Simulation summary

With r2SCAN+SOC, we obtain for the point defect Vac_Al⁰ in TiAuAl₂ (P4/mmm) (calculated in a cell of 32 atoms) a D(E) averaged from about 0.4 eV below to about 0.4 eV above E_F of 0.495 states/eV per atom.

Calculations on the point defect Be_Pd in cubic palladium diselenide (1 out of 16) with vdW-DF3-opt2 yield a D(E) averaged from about 0.4 eV below to about 0.4 eV above E_F of 0.570 states/eV per atom.

Calculations on the point defect S_C (next to 6 Ti) in HfTi₄C₂N₃ (R3m) (1 out of 8) with HISS yield a D(E) averaged from about 0.4 eV below to about 0.4 eV above E_F of 0.244 states/eV per atom.

Calculations on the point defect Mo_W in Ti₃WAl₂ (P4/mmm) (1 out of 4) with DFT (PBEsol) yield a D(E) averaged from about 0.4 eV below to about 0.4 eV above E_F of 0.728 states/eV per atom.

Calculations on Pd₄Ni₄SnGe₃ (Fmm2) with DFT (PBEsol) yield a D(E) averaged from about 0.4 eV below to about 0.4 eV above E_F of 0.263 states/eV per atom, a Voigt–Reuss–Hill shear modulus of 42.27 GPa, a Hill Young's modulus E_H of 117.4 GPa, a highest zone-center phonon frequency of the computed cell of 299.0 1/cm, a formation energy referenced to the P21/m phases of PdNiSn and PdNiGe of 26.82 meV per atom and a ν_VRH of 0.389.

Calculations on the point defect Sn_Al (next to 1 C and 3 N) in Al₈C₃N₄ (R-3m) (1 out of 24) with DFT (PBEsol) yield a D(E) averaged from about 0.4 eV below to about 0.4 eV above E_F of 0.055 states/eV per atom.

Calculations on Ta (Pm-3n) with rSCAN yield a D(E) averaged from about 0.4 eV below to about 0.4 eV above E_F of 0.953 states/eV per atom.

With vdW-DF2, we obtain for ordered Ta₀.₆₂₅Nb₀.₃₇₅Co (Cm) a D(E) averaged from about 0.4 eV below to about 0.4 eV above E_F of 0.772 states/eV per atom.

With hybrid DFT (HSE06), we obtain for the point defect Ge_Sn (8-fold site) in In₅Ga₂Sn₄ (C2/m) (1 out of 12) a D(E) averaged from about 0.4 eV below to about 0.4 eV above E_F of 0.409 states/eV per atom.

With DFT (PBEsol), we obtain for the point defect Pt_Rh (next to 10 Co and 2 Rh) in Rh₃Co₇ (Cm) (1 out of 9) (remark: doubtful: it relaxed to a cell whose proportions differ from the given one's by over 8%) a D(E) averaged from about 0.4 eV below to about 0.4 eV above E_F of 1.145 states/eV per atom, a near-E_F spin polarization of -19.20 %, a cell spin magnetic moment of 40.18 μ_B and a maximum local spin moment of 1.807 μ_B.

With DFT-LDA, we obtain for Sr2PtNSb (P4/mmm) a D(E) averaged from about 0.4 eV below to about 0.4 eV above E_F of 0.316 states/eV per atom.

With DFT (PBEsol), we obtain for the point defect Vac_Br⁰ in FrCoBr₃ (P6₃/mmc) (calculated in a cell of 30 atoms) a D(E) averaged from about 0.4 eV below to about 0.4 eV above E_F of 0.648 states/eV per atom, a near-E_F spin polarization of -78.17 %, a cell spin magnetic moment of 17 μ_B and a maximum local spin moment of 2.334 μ_B.